Q: What does harmonic transition-state theory on rev-vdW-DF2 give for Al(CH3CH(CH2)CH3)F* → Al(CH3CH(CH2)CH3)* + F* on the Al/Ni-terminated NiAl(110) surface (remark: this method missed its lab check on barriers)?
A: The log10 of the forward rate constant in s⁻¹ at 200 °C is 5.3, the log10 of the forward rate constant in s⁻¹ at 300 °C is 6.8, the log10 of the forward rate constant in s⁻¹ at 400 °C is 7.8 and the log10 of the reverse rate constant in s⁻¹ at 300 °C, per site at unit coverages is 13.0.

Task: estimate the optB88-vdW//rev-vdW-DF2 result for the surface reaction N₂H₄(ads) → 2 NH₂(ads) on Mo(110) with 1.7 preadsorbed Cp ligands per nm² (slab cell with a surface area of 1.75 nm²) (remark: the same calculation in rev-vdW-DF2 missed its lab check on clean surfaces' barriers; any barrier to entering the layer is left out).
Answer: ETS relative to the gas-phase reactant -1.22 eV

Q: What does ωB97M-V//ωB97X-D3(BJ) give for the gas-phase dissociation MoO(NH2)2⁺ → MoO(NH2)⁺ + NH2 (remark: not checked against measurements)?
A: The fragmentation energy at 0 K is 4.11 eV.

Q: What does rev-vdW-DF2//r2SCAN+rVV10 give for the reaction [C2H3O2]* + AlMe3 → Me* + [C2H3O2]AlMe2* (AlMe3 = trimethylaluminium) at a full inhibitor layer of acetic acid (bound by AcOH → C2H3O2* + ½ H2; 6.7 per nm²), less one molecule per cell, on bare Cu(111) (1.48 nm² cell) (remark: not checked against measurements)?
A: The ETS relative to the separated reactants is -0.15 eV, the energy barrier with respect to the adsorbed state is 0.67 eV and the ΔE_rxn (separated reactants → adsorbed products) is -1.84 eV.

Q: What does a collision-limit estimate on CCSD(T)//PBE0-D3(BJ) give for the gas-phase reaction AlMe → Al + Me (remark: not checked against measurements)?
A: The common logarithm of an upper bound on the high-pressure-limit rate constant in s⁻¹ at 200 °C is -16.3, the common logarithm of an upper bound on the high-pressure-limit rate constant in s⁻¹ at 300 °C is -10.6 and the common logarithm of an upper bound on the high-pressure-limit rate constant in s⁻¹ at 400 °C is -6.6.

Task: estimate the HSE06 ΔSCF on r2SCAN geometries result for In on Zn's site in wurtzite ZnO (P63mc) (charge +1, atom: O with 3 Zn at 2.00 to 2.02 Å and 1 In at 2.06 Å, 2.1 Å from the defect) (remark: such values missed their lab check).
Answer: O 1s XPS chemical shift relative to the defect-free host 0.86 eV

Task: estimate the ωB97M-V//r2SCAN+rVV10 result for the reaction O-H* + AlMe2(OiPr) → O-AlMe(OiPr)* + CH4 (first ligand exchange) on OH-terminated β-Ga2O3(010) with 5.8 terminal OH/nm² plus 5.8 bridging OH/nm² (A = 1.37 nm² per surface cell) (remark: r2SCAN+rVV10 missed its lab check on barriers).
Answer: activation energy with respect to the adsorbed reactant 0.75 eV, ETS relative to separated reactants -1.40 eV and backward barrier from the adsorbed products 2.36 eV

Task: estimate the r2SCAN-D4//ωB97X-D3(BJ) result for the gas-phase dissociation ZrCl3(NHMe) → ZrCl2(NHMe) + Cl (remark: not checked against measurements).
Answer: dissociation energy at 0 K 5.01 eV

Q: What does CCSD(T)//ωB97X-D3(BJ) give for the BF2 + NH2 dissociation channel of the isolated BF2(NH2) molecule (remark: not checked against measurements)?
A: The dissociation energy at 0 K is 5.81 eV.

Task: estimate the DFT (LDA) result for O-deficient orthorhombic Pca2_1 HfO2 with uncompensated vacancies on 1.56% of the O sites ((001) film under -2% biaxial epitaxial strain, Hf32O63 cell) (remark: not checked against measurements).
Answer: average clamped static dielectric constant 20.0, static dielectric constant normal to the film at fixed strain 20.4, tr(ε∞)/3 5.37, εa at fixed strain (static, long axis) 17.9, b-axis static k value at fixed strain 21.6 and static k value along the polar c axis at fixed strain 20.4

Q: What does ωB97M-V/SMD//B3LYP-D4 give for the aqueous cleavage of the Ge-H bond of GeH(GeH3)2-H (a cluster model of germanium) by water (helped by H3PO4) (microsolvated by 3 additional H2O, c(etchant) = 1 mol/L, direct path without an adduct) (remark: this method missed its lab check; ωB97M-V's barriers for Ge and SiGe are far above those from measured etch rates)?
A: The ΔE‡_elec(gas) contribution to ΔG‡ (25 °C) is 105.3 kJ/mol, the continuum solvation contribution to the Gibbs energy of activation at 25 °C is -4.1 kJ/mol, the ΔZPE term of the free-energy barrier ΔG‡ at 25 °C is -0.8 kJ/mol, the thermal enthalpy correction to ΔG‡ (excluding ZPE) at 25 °C is -0.2 kJ/mol and the entropy term (-TΔS) of the free energy barrier at 25 °C is 57.5 kJ/mol.

Task: estimate the DFT-r2SCAN result for an O atom (bonded to 2 Ga and 1 Zn; to 1 In, 1 Ga and 2 Zn without the defect; 3.60 Å from the defect) at an O vacancy (charge 0; the missing O was bonded to 1 In and 2 Ga; nearest metals In at 1.1 Å, Ga at 1.5 Å, Ga at 3.2 Å, Ga at 3.3 Å and Ga at 3.4 Å) in amorphous indium gallium zinc oxide with an atomic ratio of In:Ga:Zn = 1:4:1 (remark: not checked against measurements; a learned potential made the glass; includes a lasting rearrangement of the glass; with the core hole its sign may differ).
Answer: initial-state ΔBE(O 1s) vs. the O mean in the defect-free film 0.06 eV and defect-induced initial-state shift in the O 1s binding energy of the same atom -0.03 eV

Task: estimate the r2SCAN+rVV10//rev-vdW-DF2 result for the reaction step from Al(CH3)2* and WCl5* to Al(CH3)2Cl* and WCl4* on the W(110) facet (remark: the same calculation in rev-vdW-DF2 missed its lab check; close to its periodic image, so may depend on the cell's size; only an estimate, as no saddle converged; further bonds break past the saddle).
Answer: barrier height from the separately adsorbed reactants 0.14 eV

Q: What does B2GP-PLYP-D3(BJ)//ωB97X-D3(BJ) give for the gas-phase ion-pair formation e⁻ + InH3(SMe2) → InH3⁻ + Me2S⁺ + e⁻ (remark: not checked against measurements)?
A: The minimum energy thermochemically required for the reaction at 0 K is 8.75 eV.

Task: estimate the rev-vdW-DF2//r2SCAN+rVV10 result for hexafluorobutadiene adsorbed on bare rutile SnO2(110) (associative (non-dissociative) adsorption at 0.78 nm⁻²) (remark: not checked against measurements; electrons probably enter the slab's conduction band, so it's sensitive to the cell and method; a lower structure may have been missed; depends on the slab's thickness).
Answer: adsorption energy, negative when adsorption is favourable -2.95 eV

Task: estimate the r2SCAN on r2SCAN+rVV10 geometries result for a surface O atom (bonded to H and 3 Al; donating an H bond to O; 0.1 Å below the adsorbate-free surface's top heavy atom) beside reacted HCOOH (split into CHO2 (on Al) and H (on O)) on clean α-Al2O3(0001) (adsorption density 0.73 nm⁻²) (remark: other products may be lower).
Answer: ground-state QTAIM charge of O -1.60 e and net Bader charge of the core-ionized oxygen atom, core-hole charge included -0.95 e

Task: estimate the r2SCAN+rVV10 result for a surface O atom (bonded to 2 H and Hf; donating an H bond to O; 0.4 Å above the adsorbate-free surface's top heavy atom) beside reacted EtCOOH (split into C3H5O2 (on Hf) and H (on O)) on hydroxylated monoclinic HfO2(-111) surface (2.3 terminal OH/nm², 2.3 bridging OH/nm²) (adsorption density 0.76 nm⁻²) (remark: other products may be lower).
Answer: shortest O–H bond length 0.97 Å, maximum bond distance r_max(O–H) 1.01 Å, oxygen–hafnium bond length 2.28 Å and H-to-acceptor separation in the H bond donated to oxygen 1.65 Å

Q: What does LAK on r2SCAN geometries give for a Ga atom (bonded to 4 O at 1.81 to 1.91 Å) in low-density amorphous InGaZnO4 (5.53 g/cm³) (quenched structure 5, no defects) (remark: such values missed their lab check; a learned potential made the glass)?
A: The nuclear quadrupole coupling constant C_Q of ⁷¹Ga is 16.7 MHz.

Task: estimate the DFT-r2SCAN result for orthorhombic Pca2₁ ZrO2 with Ce on 6.25% of cation sites, the dopants ordered in consecutive neighbouring cation planes perpendicular to the polar phase's b axis (unstressed Zr30Ce2O64 supercell, single-domain, long axis labelled 1, positive 3 along the polarization relative to the fluorite parent phase) (remark: not checked against measurements).
Answer: C44 83 GPa, C55 79 GPa and C66 114 GPa

Task: estimate the r2SCAN+rVV10 on rescaled rev-vdW-DF2 geometries result for Nb incorporated at one Si lattice site in the uppermost plane of the Si-terminated (111) facet of C54 TiSi2 (unit cell with a < b < c, Nb leaves the site during geometry optimization) (remark: the same calculation in rev-vdW-DF2 missed its lab check on pure metals; the clean surface is partly reconstructed).
Answer: substitutional energy of Nb at the Si site (μ_Nb and μ_Si from the pure solids) 1.46 eV and solute segregation energy (zero at the corresponding site 4.4 Å deep, negative where this site is more stable) 0.01 eV

Q: What does DD-r2SCAN + one-dimensional multiphonon theory with HSE06 coupling give for C on Si's site next to interstitial H in beta-Si3N4 (P63/m) (net spin 1 μB at charge 0 and 0 μB at charge -1, in a metastable form at charge -1) (remark: one charge is never the lowest (negative U); it has rearranged away from the named sites; other routes probably dominate; depends on where the coupling is taken; such values missed their lab check badly, and real capture can be far faster)?
A: The direct non-radiative multiphonon capture cross-section for holes at 300 K, defect initially in charge state -1 is 2.2e-24 cm².

Q: What does scalar-relativistic r2SCAN give for a single gas-phase pair of neutral Ti and In atoms (lowest electronic state found, positive when In carries the partial positive charge)?
A: The dipole moment at a separation of 0.25 Å is 0.17 D, the dipole moment at a separation of 0.3 Å is 1.77 D, the dipole moment at a separation of 0.35 Å is 1.53 D, the dipole moment at a separation of 0.4 Å is 1.70 D, the dipole moment at a separation of 0.45 Å is 1.72 D and the dipole moment at a separation of 0.5 Å is -0.28 D.

Task: estimate the LAK on r2SCAN geometries result for SiGe (F-43m) at a substitutional Sb doping level of 3.7×10²⁰ cm⁻³ (Ge-site dopant fraction x = 1.56%) (ordered alloy, neutral dopants in a periodic supercell, undoped r2SCAN lattice parameters, without SOC) (remark: the same calculation in HSE06 missed its lab check).
Answer: Fermi energy referenced to the VBM 1.240 eV, optical (conductivity) effective mass of electrons 0.339 m_e and unscreened Drude plasma energy 1.22 eV

Task: estimate the r2SCAN + a Boltzmann size-effect model result for Al6Re (Cmcm) ((100) top surface, current along [010], single crystal with fully diffuse surfaces) (remark: not checked against measurements; its bulk resistivity comes from a calculation that missed its lab check).
Answer: 295 K resistivity of a square nanowire, 5 nm × 5 nm cross-section 90.1 μΩ cm, 295 K resistivity of a square nanowire, 10 nm × 10 nm cross-section 64.3 μΩ cm and 295 K resistivity of a square nanowire, 20 nm × 20 nm cross-section 51.5 μΩ cm

Q: What does one-shot HSE06 on r2SCAN+rVV10 orbitals and geometries give for an isolated slab with 5 metal-atom layers built from bulk P21/c ZrO2 in the (111) orientation (HCl coverage of 1 per 49 Å² on each side) (remark: not checked against measurements)?
A: The surface energy σ (mean of both faces, relative to the crystal and free HCl at 0 K) is 0.68 J m-2, the energy with respect to the bulk monoclinic (P21/c) phase and isolated HCl at 0 K is 209.7 meV per cation and the adsorption energy per HCl relative to the bare film (negative if favorable) is -1.735 eV.

Q: What does PBEsol on r2SCAN geometries give for Ag diffusing by the vacancy mechanism in tetragonal TiAlN2 (I4_1/amd) (ordered alloy, substitutional on the N site, paired with a N vacancy) (remark: the same calculation in r2SCAN missed its lab check)?
A: The activation energy for diffusion with a frozen-in vacancy concentration is 2.51 eV.

Q: What does harmonic transition-state theory on optB88-vdW//rev-vdW-DF2 give for the reaction Al(CH3)2Cl2* + Ir(CO)3* → Ir(CH3)(CO)3* + Al(CH3)Cl2* on Al/Ir-terminated IrAl(110) (remark: the same calculation in rev-vdW-DF2 missed its lab check on barriers; further bonds break past the saddle)?
A: The log₁₀(k1/s⁻¹), forward step, per site with θ = 1 for each adsorbed reactant, T = 200 °C is 2.0, the log₁₀(k1/s⁻¹), forward step, per site with θ = 1 for each adsorbed reactant, T = 300 °C is 4.1, the log₁₀(k1/s⁻¹), forward step, per site with θ = 1 for each adsorbed reactant, T = 400 °C is 5.5 and the log10 of the reverse rate constant in s⁻¹ at 300 °C, per site at unit coverages is -3.1.

Q: What does ωB97X-D3(BJ) give for gaseous Hf(OMe)3(SMe) (name: (methanethiolato)trimethoxohafnium)?
A: The shortest centre–ligand Hf–O bond distance is 1.915 Å, the maximum centre-to-ligand Hf–O distance is 1.925 Å, the Hf–S interatomic distance is 2.444 Å, the smallest O–Hf–O valence angle is 109 deg, the widest O–Hf–O angle is 111 deg and the smallest O–Hf–S bond angle is 107 deg.

Task: estimate the ωB97M-V//r2SCAN+rVV10 result for the reaction SiH2CH3* + H* → SiH2* + CH4(g) (elimination from an adsorbed fragment; the group's CH3 leaves with the other site's H) at the two atoms of one dimer (Si-SiH2CH3 and Si-H) on hydrogen-passivated (2×1) reconstruction of the silicon (001) surface, outside the reaction site (A = 2.36 nm² per surface cell) (remark: not checked against measurements).
Answer: ΔE_rxn (separated products, best site found) 1.29 eV

Task: estimate the HSE06 on r2SCAN geometries result for an O atom (bonded to 2 In and 2 Zn at 1.95 to 2.14 Å) in amorphous In-Ga-Zn oxide (In:Ga:Zn = 1:3:2) (defect-free, quenched sample 2) (remark: such values missed their lab check; a learned potential made the glass).
Answer: NQCC C_Q for ¹⁷O -2.35 MHz

Task: estimate the DD-r2SCAN result for the N-B pair (N_C–B_C) in 3C-silicon carbide (lowest-energy configuration for each charge state) (remark: not checked against measurements).
Answer: minimum eigenvalue of the elastic dipole tensor P(q = +1), electron chemical potential at the VBM (positive for a defect that expands the host) -3.3 eV, intermediate principal component of the defect elastic dipole in charge state +1, Fermi energy at the valence-band maximum, positive for a defect that expands the host 5.6 eV and largest elastic dipole eigenvalue at charge +1, Fermi energy at the valence-band maximum (positive if the lattice expands) 6.1 eV

Task: estimate the rev-vdW-DF2 result for BC adsorbed on Rh(111) (remark: this method missed its lab check).
Answer: formation energy taking BH3(g), CH4(g) and H2(g) as reference states 0.39 eV